{"compound": "tetragonal VTi2Si2", "space_group": "#127", "system": "at the lattice parameters of Hf2VSi2", "method": "SCAN+rVV10", "near-Fermi-level density of states (DOS, window half-width ≈ 0.2 eV) [states/eV per atom]": 0.553}
{"compound": "trigonal Al2Cd2MgCa", "space_group": "#164", "system": "at the lattice parameters of CaMgZn2Al2", "method": "DFT-LDA", "calculated energy band gap [eV]": 0.0}
{"compound": "rhombohedral CrVW3N5", "space_group": "#160", "method": "GGA-PBEsol", "remark": "not the ground state", "magnetic moment per atom [Bohr magnetons per atom]": 0.3}
{"compound": "rhombohedral MoLi3O3Br3", "space_group": "#146", "method": "PET-OMAD-S (machine-learned potential)", "lowest ω_opt(Γ) (< 0 if imaginary) [cm^-1]": -73.12}
{"compound": "monoclinic C18H8N4O2", "space_group": "#12", "method": "rVV10", "remark": "doubtful", "CBM effective mass [m_0]": 1.32}
{"compound": "trigonal Zn2Au7", "space_group": "#162", "method": "r²SCAN", "heat of formation [eV/atom]": -0.1}
{"compound": "trigonal TaZrSe2Te2", "space_group": "#164", "method": "r²SCAN+rVV10+SOC", "atomic volume [Å3/atom]": 26}
{"compound": "hexagonal NbS2", "space_group": "#194", "system": "P63/mmc starting geometry", "method": "HSE06+D3(BJ)", "near-Fermi-level density of states (DOS, window half-width ≈ 0.4 eV) [states/eV per atom]": 0.465, "isotropic shear modulus μ (Hill approximation) [GPa]": 51.53, "E_VRH [GPa]": 122.0, "elastic constant C11 [GPa]": 210.0, "elastic constant C12 [GPa]": 54.92, "elastic constant C13 [GPa]": 10.88}
{"compound": "Ti2Cu7", "space_group": "Fmmm", "method": "GGA-PBEsol", "density [g/cm³]": 7.997, "avg. NN distance rNN [Å]": 2.396, "a [Å]": 4.553, "length of lattice vector b [Å]": 8.198, "unit-cell edge length c [Å]": 12.03, "average distance from the Cu site to its first coordination shell [Å]": 2.594}
{"compound": "orthorhombic Sn2Ag2Sr", "space_group": "#59", "method": "r²SCAN", "remark": "doubtful", "near-Fermi-level density of states (DOS, window half-width ≈ 0.2 eV) [states/eV per atom]": 0.474}
{"compound": "tetragonal CuRh8", "space_group": "#139", "method": "r²SCAN", "remark": "doubtful: it includes the strain energy of another functional's geometry", "heat of formation [eV/atom]": 0.1}
{"compound": "PbWS2Se2", "space_group": "P-3m1", "method": "vdW-DF3-opt1", "near-Fermi-level density of states (DOS, window half-width ≈ 0.2 eV) [states/eV per atom]": 0.423}
{"compound": "tetragonal CuCe2O4", "space_group": "#139", "method": "PBEsol+SOC", "near-Fermi-level density of states (DOS, window half-width ≈ 0.2 eV) [states/eV per atom]": 1.321, "highest spin magnetic moment among all atomic sites [Bohr magnetons]": 0.578, "largest single-atom μ_orb (magnitude) [Bohr magnetons]": 0.410}
{"compound": "cubic GaNiRuLi", "space_group": "#216", "method": "HSE", "calculated energy band gap [eV]": 0.0}
{"compound": "1T-HfTe2", "space_group": "P-3m1", "system": "+3.6% shear strain between [11-20] and [0001]", "method": "DFT-LDA", "near-Fermi-level density of states (DOS, window half-width ≈ 0.2 eV) [states/eV per atom]": 0.285, "mean magnitude of the group velocity on the Fermi surface [10⁵ m/s]": 4.252}
{"compound": "rhombohedral Cr2Hf3C2N3", "space_group": "#160", "method": "MACE-MPA-0 (machine-learned potential)", "heat of formation [eV/atom]": -1.0}
{"compound": "orthorhombic FeRe5", "space_group": "#65", "system": "at the lattice parameters of Mn5Fe", "method": "HSE12s", "near-Fermi-level density of states (DOS, window half-width ≈ 0.2 eV) [states/eV per atom]": 0.479}
{"compound": "Ti2MnPt2CoAl2", "space_group": "C2", "method": "HSE", "remark": "not the ground state", "near-Fermi-level density of states (DOS, window half-width ≈ 0.4 eV) [states/eV per atom]": 0.073, "spin polarisation of the electronic states near the Fermi level [%]": 67.76, "highest spin magnetic moment among all atomic sites [Bohr magnetons]": 1.836}
{"compound": "rhombohedral Mn2CdMgTe4", "space_group": "#160", "method": "r²SCAN", "remark": "not the ground state", "θD from elastic constants [K]": 174.2}
{"compound": "trigonal Sn3Hf2Se10", "space_group": "#164", "method": "MS-B86bl", "remark": "doubtful: it includes the strain energy of another functional's geometry", "heat of formation [eV/atom]": -0.7}
{"compound": "tetragonal SnCs2Cl2At2", "space_group": "#139", "method": "HSE", "calculated energy band gap [eV]": 2.1}
{"compound": "orthorhombic AlCu3Ti", "space_group": "#63", "method": "GGA-PBEsol", "remark": "without LO-TO splitting", "highest optical phonon frequency at Γ [cm^-1]": 320}
{"compound": "trigonal BiSH", "space_group": "#156", "method": "r²SCAN+D3(BJ)", "remark": "doubtful: the gap is so narrow that the bands may be crossed or inverted", "calculated direct band gap [eV]": 1.406}
{"compound": "rhombohedral SnCdK2Br6", "space_group": "#146", "method": "PET-OMAD-S (machine-learned potential)", "heat of formation [eV/atom]": -1.3}